Calculated properties

DFT (PBEsol) run on Ra2SrPo3 [P-3m1], (10-10) surface, 8.7 Å film finished: nearest-neighbor distance averaged over all atoms = 3.382 angstrom, vertical distance between the film's topmost and bottommost nuclei = 8.077 angstrom, minimum atomic pair distance r_min = 3.263 angstrom
HSE06 hybrid DFT run on Nb4ZnSnC2 [P-6m2], (11-20) surface, 4.8 Å film finished: calculated E_gap = 0.0 eV
DFT-LDA run on TiMo2AlC2 [P6_3/mmc, hexagonal] finished: D(E) averaged from about 0.4 eV below to about 0.4 eV above EF = 0.444 states/eV per atom
HSE06 hybrid DFT run on Lu2Pt [Pnma], (010) surface, 4.6 Å film finished: work function φ = 2.8 eV
AM05 run on Cr3CN [Cmcm, orthorhombic] finished: D(E) averaged from about 0.4 eV below to about 0.4 eV above EF = 0.845 states/eV per atom
PET-OMAD-S (machine-learned potential) run on HfTiN2 [P6_3/mmc, hexagonal] finished: Voigt–Reuss–Hill shear modulus = 154.6 GPa, Hill Young's modulus EH = 383.5 GPa, C11 = 446.7 GPa, C12 = 145.6 GPa, C13 = 140.0 GPa, C33 = 468.3 GPa
PBEsol+SOC run on ZrNbMn2 (110) surface [P4/mmm, tetragonal], 4.3 Å thick film finished: D(E) averaged from about 0.2 eV below to about 0.2 eV above EF = 1.332 states/eV per atom, maximum site-projected spin moment = 1.863 Bohr magnetons, highest atom-resolved orbital moment mL in absolute value = 0.014 Bohr magnetons
DFT-LDA run on Hg5O4Cl2 [Ibam], N substituting for O, 1 in 16 finished: net magnetic moment of the simulation cell (spin only) = 1 Bohr magnetons, maximum site-projected spin moment = 0.865 Bohr magnetons
WC run on Ba3ScTa2O9 [P-3m1] finished: D(E) averaged from about 0.4 eV below to about 0.4 eV above EF = 0.188 states/eV per atom
DFT-LDA run on Ag2CO3 [P-6], In substituting for C (site 3 of 3), 1 in 6 finished: net magnetic moment of the simulation cell (spin only) = 1.001 Bohr magnetons, maximum site-projected spin moment = 0.058 Bohr magnetons
BEEF-vdW run on Ti5As2S [Pbam, orthorhombic], substitutional phosphorus on the sulfur site (P_S), 1 out of 4 finished: D(E) averaged from about 0.4 eV below to about 0.4 eV above EF = 0.771 states/eV per atom
MS-B86bl run on Hg2ZnCdS4 [Cm, monoclinic] finished: E_form = -0.3 eV atom⁻¹